amorphous InGaO_x (In/Ga = 2/1), O atom (bonded to 2 In and 1 Ga; 3.87 Å from the defect) (the higher in coupling of 2 such) at interstitial H (charge +1; as a hydroxyl; nearest metals In at 2.5 Å, In at 2.6 Å, In at 2.7 Å, In at 2.7 Å and Ga at 3.2 Å); r²SCAN (remark: such values missed their lab check; a learned potential made the glass; the sign means little, as η is near 1); C_Q (e²qQ/h) of ¹⁷O 4.39 MHz; η (EFG) 0.91
a-In–Ga–Zn–O with cation ratio In:Ga:Zn = 2:3:1, O atom (bonded to 2 In and 2 Ga; 3.38 Å from the defect) at interstitial H (charge +1; as a hydroxyl; nearest metals Ga at 2.4 Å, Ga at 2.5 Å, Ga at 2.9 Å, Ga at 2.9 Å and In at 3.4 Å); r²SCAN (remark: such values missed their lab check; a learned potential made the glass); C_Q (e²qQ/h) of ¹⁷O -3.77 MHz; η (EFG) 0.40
a-In–Ga–Zn–O with cation ratio In:Ga:Zn = 2:1:3, O atom (bonded to 1 In, 1 Ga and 2 Zn; 2.77 Å from the defect) at interstitial H (charge -1; as H on metal; nearest metals In at 1.9 Å, In at 2.5 Å, In at 2.5 Å, Zn at 2.5 Å and Ga at 2.7 Å); LAK on r2SCAN geometries (remark: such values missed their lab check; a learned potential made the glass; usually not the lowest form at this charge); C_Q (e²qQ/h) of ¹⁷O 3.12 MHz
amorphous GaZnO_x (Ga/Zn = 1/1), O atom (bonded to 2 Ga and 1 Zn at 1.83 to 2.05 Å), quenched sample no. 3, free of defects; HSE06 on r2SCAN geometries (remark: such values missed their lab check; a learned potential made the glass); C_Q (e²qQ/h) of ¹⁷O 5.23 MHz
glassy In2O3, O atom (bonded to 4 In at 2.10 to 2.32 Å), quenched sample no. 5, free of defects; HSE06 on r2SCAN geometries (remark: such values missed their lab check; a learned potential made the glass); C_Q (e²qQ/h) of ¹⁷O 3.04 MHz
amorphous Ga-Zn oxide (Ga:Zn = 5:1), O atom (bonded to 2 Ga and 2 Zn; 3.74 Å from the defect) at an O vacancy holding two H (charge 0; as two H on metals; the missing O was bonded to 3 Ga; nearest metals Ga at 1.8 Å, Ga at 2.1 Å, Ga at 2.2 Å, Ga at 3.1 Å and Zn at 3.4 Å); LAK on r2SCAN geometries (remark: such values missed their lab check; a learned potential made the glass; the sign means little, as η is near 1); C_Q (e²qQ/h) of ¹⁷O -2.54 MHz
amorphous InZnO_x (In/Zn = 2/1), O atom (bonded to 3 In and 1 Zn; 3.28 Å from the defect) at an O vacancy holding one H (charge +1; as H on metal; the missing O was bonded to 3 In and 1 Zn; nearest metals In at 2.3 Å, In at 2.4 Å, In at 2.4 Å, Zn at 2.7 Å and In at 2.9 Å); LAK on r2SCAN geometries (remark: such values missed their lab check; a learned potential made the glass; the structure isn't a minimum in HSE06; includes a lasting rearrangement of the glass); C_Q (e²qQ/h) of ¹⁷O 2.12 MHz
a-In–Ga–Zn–O with cation ratio In:Ga:Zn = 3:2:1, O atom (bonded to 1 In and 2 Ga; 3.35 Å from the defect) at an O vacancy holding one H (charge -1; as H on metal; the missing O was bonded to 1 In, 1 Ga and 1 Zn; nearest metals Zn at 1.9 Å, Ga at 1.9 Å, In at 2.2 Å, Ga at 3.2 Å and In at 3.7 Å); HSE06 on r2SCAN geometries (remark: such values missed their lab check; a learned potential made the glass; metals trap two of the electrons, and in HSE06 such forms are almost never as stable as charge +1); C_Q (e²qQ/h) of ¹⁷O 5.46 MHz
amorphous In-Ga-Zn oxide (In:Ga:Zn = 1:3:2), O atom (of a hydroxyl; neighbours Zn at 1.95 Å (which has 5 O), In at 2.10 Å (6 O); H at 0.983 Å; 0.98 Å from the defect) at interstitial H (charge +1; as a hydroxyl; nearest metals Zn at 2.3 Å, In at 2.6 Å, Ga at 2.8 Å, Zn at 2.9 Å and Ga at 2.9 Å); HSE06 on r2SCAN geometries (remark: such values missed their lab check; a learned potential made the glass; includes a lasting rearrangement of the glass; the sign means little, as η is near 1); C_Q (e²qQ/h) of ¹⁷O 6.16 MHz; η (EFG) 0.80
a-In–Ga–Zn–O with cation ratio In:Ga:Zn = 1:1:2, O atom (bonded to 1 In, 1 Ga and 1 Zn; 3.35 Å from the defect) at interstitial H (charge -1; as a hydroxyl; nearest metals Zn at 2.4 Å, Zn at 2.5 Å, Zn at 2.6 Å, Zn at 2.7 Å and In at 2.8 Å); LAK on r2SCAN geometries (remark: such values missed their lab check; a learned potential made the glass; it may ionize in a larger cell; metals trap two of the electrons, and in HSE06 such forms are almost never as stable as charge +1); C_Q (e²qQ/h) of ¹⁷O 3.97 MHz
amorphous InGaO_x (In/Ga = 3/1), O atom (bonded to 3 In and 1 Ga; 2.92 Å from the defect) at an O vacancy (charge +2; the missing O was bonded to 3 In and 1 Ga; nearest metals In at 2.1 Å, Ga at 2.4 Å, In at 2.5 Å, In at 2.7 Å and Ga at 3.3 Å); r²SCAN (remark: such values missed their lab check; a learned potential made the glass); C_Q (e²qQ/h) of ¹⁷O 1.88 MHz; η (EFG) 0.46
amorphous In-Ga-Zn oxide (In:Ga:Zn = 1:1:4), O atom (bonded to 2 Ga and 2 Zn; to 2 Ga and 1 Zn without the defect; 3.45 Å from the defect) at an O vacancy holding one H (charge +1; as H on metal; the missing O was bonded to 2 Ga and 2 Zn; nearest metals Ga at 1.8 Å, Ga at 1.9 Å, Zn at 2.5 Å, Zn at 2.7 Å and Zn at 3.3 Å); HSE06 on r2SCAN geometries (remark: such values missed their lab check; a learned potential made the glass; includes a lasting rearrangement of the glass); C_Q (e²qQ/h) of ¹⁷O 4.03 MHz
amorphous InZnO_x (In/Zn = 1/2), O atom (bonded to 1 In and 3 Zn; 3.94 Å from the defect) at an O vacancy holding two H (charge +2; as one H on metal and a hydroxyl; the missing O was bonded to 2 In and 2 Zn; nearest metals In at 2.1 Å, Zn at 2.1 Å, Zn at 2.4 Å, In at 2.8 Å and Zn at 3.0 Å); r²SCAN (remark: such values missed their lab check; a learned potential made the glass); C_Q (e²qQ/h) of ¹⁷O 3.04 MHz; η (EFG) 0.35
amorphous In-Ga oxide (In:Ga = 1:2), O atom (bonded to 1 In and 2 Ga; 2.55 Å from the defect) at interstitial H (charge +1; as a hydroxyl; nearest metals Ga at 2.2 Å, Ga at 2.4 Å, Ga at 2.7 Å, Ga at 2.7 Å and Ga at 2.8 Å); LAK on r2SCAN geometries (remark: such values missed their lab check; a learned potential made the glass; includes a lasting rearrangement of the glass); C_Q (e²qQ/h) of ¹⁷O 4.90 MHz
amorphous In-Ga-Zn oxide (In:Ga:Zn = 1:4:1), O atom (bonded to 1 In, 2 Ga and 1 Zn at 1.88 to 2.20 Å), defect-free, quenched sample 3; r²SCAN (remark: such values missed their lab check; a learned potential made the glass); C_Q (e²qQ/h) of ¹⁷O 2.52 MHz; η (EFG) 0.56
a-In–Ga–Zn–O with cation ratio In:Ga:Zn = 10:1:1, O atom (bonded to 4 In at 2.06 to 2.38 Å), quenched sample no. 6, free of defects; HSE06 on r2SCAN geometries (remark: such values missed their lab check; a learned potential made the glass); C_Q (e²qQ/h) of ¹⁷O 3.38 MHz
amorphous InGaZnO4 with a low mass density of 5.53 g cm⁻³, O atom (bonded to 2 In and 2 Zn; 3.42 Å from the defect) at an O vacancy holding two H (charge 0; as two H on metals; the missing O was bonded to 3 In and 1 Ga; nearest metals Ga at 1.9 Å, In at 2.3 Å, In at 2.4 Å, In at 2.8 Å and Zn at 3.3 Å); HSE06 on r2SCAN geometries (remark: such values missed their lab check; a learned potential made the glass; includes a lasting rearrangement of the glass); C_Q (e²qQ/h) of ¹⁷O 2.78 MHz
amorphous In-Zn oxide (In:Zn = 1:3), O atom (bonded to 1 In and 3 Zn; 2.94 Å from the defect) at interstitial H (charge -1; as H on metal; nearest metals In at 1.8 Å, Zn at 2.5 Å, Zn at 2.6 Å, Zn at 2.7 Å and Zn at 3.2 Å); HSE06 on r2SCAN geometries (remark: such values missed their lab check; a learned potential made the glass; usually not the lowest form at this charge); C_Q (e²qQ/h) of ¹⁷O -2.23 MHz
amorphous Ga-Zn oxide (Ga:Zn = 1:2), O atom (bonded to 2 Ga and 2 Zn; 3.12 Å from the defect) at an O vacancy with one H 2.6 Å away (charge -1; as H on metal; the missing O was bonded to 4 Zn; the metals nearest to the vacant site are Zn at 1.5 Å, Zn at 1.6 Å, Zn at 1.8 Å, Zn at 2.1 Å and Zn at 3.5 Å); r²SCAN (remark: such values missed their lab check; a learned potential made the glass; metals trap two of the electrons, and in HSE06 such forms are almost never as stable as charge +1); C_Q (e²qQ/h) of ¹⁷O 2.22 MHz; η (EFG) 0.23
amorphous In-Ga oxide (In:Ga = 1:5), O atom (bonded to 3 Ga; 2.55 Å from the defect) at interstitial H (charge -1; as H on metal; nearest metals Ga at 1.6 Å, Ga at 1.7 Å, Ga at 2.7 Å, Ga at 3.1 Å and Ga at 3.1 Å); HSE06 on r2SCAN geometries (remark: such values missed their lab check; a learned potential made the glass; usually not the lowest form at this charge); C_Q (e²qQ/h) of ¹⁷O 6.02 MHz
amorphous In-Ga-Zn oxide (In:Ga:Zn = 5:1:3), O atom (bonded to 4 In; to 4 In and 1 Zn without the defect; 3.00 Å from the defect) at an O vacancy holding one H (charge -1; as H on metal; the missing O was bonded to 2 In and 2 Zn; nearest metals In at 1.6 Å, In at 2.0 Å, Zn at 2.1 Å, Zn at 3.2 Å and Zn at 3.5 Å); r²SCAN (remark: such values missed their lab check; a learned potential made the glass; metals trap two of the electrons, and in HSE06 such forms are almost never as stable as charge +1); C_Q (e²qQ/h) of ¹⁷O -2.43 MHz; η (EFG) 0.74
a-In–Ga–Zn–O with cation ratio In:Ga:Zn = 4:1:1, O atom (bonded to 1 In and 1 Ga; to 2 In and 1 Ga without the defect; 3.92 Å from the defect) at interstitial H (charge -1; as a hydroxyl; nearest metals In at 2.6 Å, In at 2.7 Å, In at 2.7 Å, In at 3.0 Å and In at 3.1 Å); LAK on r2SCAN geometries (remark: such values missed their lab check; a learned potential made the glass; it may ionize in a larger cell; metals trap two of the electrons, and in HSE06 such forms are almost never as stable as charge +1); C_Q (e²qQ/h) of ¹⁷O -4.33 MHz
amorphous InZnO_x (In/Zn = 5/1), O atom (bonded to 3 In; 3.04 Å from the defect) at an O vacancy (charge +2; the missing O was bonded to 4 In; nearest metals In at 2.2 Å, In at 2.2 Å, In at 2.4 Å, In at 2.4 Å and In at 3.0 Å); r²SCAN (remark: such values missed their lab check; a learned potential made the glass); C_Q (e²qQ/h) of ¹⁷O 5.97 MHz; η (EFG) 0.42
amorphous InZnO_x (In/Zn = 1/5), O atom (bonded to 2 In and 2 Zn; 3.48 Å from the defect) at interstitial H (charge -1; as H on metal; nearest metals Zn at 1.7 Å, Zn at 1.7 Å, Zn at 2.1 Å, Zn at 2.6 Å and In at 3.1 Å); LAK on r2SCAN geometries (remark: such values missed their lab check; a learned potential made the glass; usually not the lowest form at this charge); C_Q (e²qQ/h) of ¹⁷O 2.58 MHz